DFT results

TiSi₈N₁₂ [Pm] by the study of doping limits (r2SCAN, against HSE06's band edges) -> p-type doping limit above the valence-band top 0.04 eV
BAs [P6₃mc] by the study of doping limits (r2SCAN+rVV10, against HSE06's band edges) -> p-type doping limit above the valence-band top -1.09 eV, n-type doping limit below the conduction-band bottom -0.02 eV
KLa₂AgTe₄ [P2₁/c] by the study of doping limits (r2SCAN+rVV10, against HSE06's band edges) -> p-type doping limit above the valence-band top 0.80 eV, n-type doping limit below the conduction-band bottom 0.65 eV, lower doping limit 0.65 eV
MgHgCdZnTe₄ [I4̄] by the study of doping limits (r2SCAN, against HSE06's band edges) -> p-type doping limit above the valence-band top -0.02 eV, n-type doping limit below the conduction-band bottom 0.17 eV
wurtzite AlSb [P6₃mc] by the study of doping limits (r2SCAN+rVV10, against HSE06's band edges) -> p-type doping limit above the valence-band top -0.72 eV, n-type doping limit below the conduction-band bottom -0.01 eV
RbInO₂ [R3̄m] by the study of doping limits (r2SCAN, against HSE06's band edges) -> p-type doping limit above the valence-band top 0.76 eV, n-type doping limit below the conduction-band bottom 0.19 eV
KGaSe₂ [C2/c] by the study of doping limits (r2SCAN+rVV10, against HSE06's band edges) -> p-type doping limit above the valence-band top -0.03 eV, n-type doping limit below the conduction-band bottom 0.36 eV, higher doping limit 0.36 eV
Cs₄SnS₄ [P4̄3n] by the study of doping limits (r2SCAN+rVV10, against HSE06's band edges) -> p-type doping limit above the valence-band top 0.11 eV
KCuP₂S₆ [I4/mcm] by the study of doping limits (r2SCAN, against HSE06's band edges) -> p-type doping limit above the valence-band top -0.06 eV, n-type doping limit below the conduction-band bottom 1.51 eV
CaHgSe₂ [Pnnm] by the study of doping limits (r2SCAN, against HSE06's band edges) -> p-type doping limit above the valence-band top 0.13 eV, n-type doping limit below the conduction-band bottom 0.62 eV, lower doping limit 0.13 eV
InSe [Pnnm] by the study of doping limits (r2SCAN+rVV10, against HSE06's band edges) -> p-type doping limit above the valence-band top -0.16 eV, n-type doping limit below the conduction-band bottom -0.47 eV
KCuHfSe₃ [Cmcm] by the study of doping limits (r2SCAN, against HSE06's band edges) -> p-type doping limit above the valence-band top -0.72 eV, n-type doping limit below the conduction-band bottom 0.17 eV
Y₂Se₂S [Pnma] by the study of doping limits (r2SCAN+rVV10, against HSE06's band edges) -> p-type doping limit above the valence-band top -0.13 eV, n-type doping limit below the conduction-band bottom -1.15 eV
CdInAsTe [Pmn2₁] by the study of doping limits (r2SCAN+rVV10, against HSE06's band edges) -> p-type doping limit above the valence-band top 0.09 eV, n-type doping limit below the conduction-band bottom -0.53 eV
Nb₂O₅ [C2/c] by the study of doping limits (r2SCAN, against HSE06's band edges) -> p-type doping limit above the valence-band top 1.77 eV
CuPt-type InGaAs₂ by the study of doping limits (r2SCAN, against HSE06's band edges) -> p-type doping limit above the valence-band top -0.65 eV, n-type doping limit below the conduction-band bottom -0.99 eV
ScIn7O12 [C2/c] by the study of doping limits (r2SCAN, against HSE06's band edges) -> p-type doping limit above the valence-band top 0.92 eV, n-type doping limit below the conduction-band bottom -1.56 eV
Bi₄Au₂O₉ [P4̄2₁c] by the study of doping limits (r2SCAN, against HSE06's band edges) -> p-type doping limit above the valence-band top 0.98 eV, n-type doping limit below the conduction-band bottom 0.98 eV
Mg₃HgSn₄As₈ [P4̄] by the study of doping limits (r2SCAN, against HSE06's band edges) -> p-type doping limit above the valence-band top 0.43 eV, n-type doping limit below the conduction-band bottom -0.57 eV
AuGaS₂ [Ibam] by the study of doping limits (r2SCAN+rVV10, against HSE06's band edges) -> p-type doping limit above the valence-band top -1.23 eV, n-type doping limit below the conduction-band bottom 0.62 eV
RbSnSb [P6₃mc] by the study of doping limits (r2SCAN+rVV10, against HSE06's band edges) -> p-type doping limit above the valence-band top -0.62 eV, n-type doping limit below the conduction-band bottom -0.24 eV
Hg₄SnSe₆ [C222] by the study of doping limits (r2SCAN+rVV10, against HSE06's band edges) -> p-type doping limit above the valence-band top 0.45 eV, n-type doping limit below the conduction-band bottom -0.52 eV
Ga₃PSe₂ [R3m] by the study of doping limits (r2SCAN+rVV10, against HSE06's band edges) -> p-type doping limit above the valence-band top 0.06 eV, n-type doping limit below the conduction-band bottom 0.48 eV
K2ThTi2O7 [Cmc21] by the study of doping limits (r2SCAN, against HSE06's band edges) -> p-type doping limit above the valence-band top 1.63 eV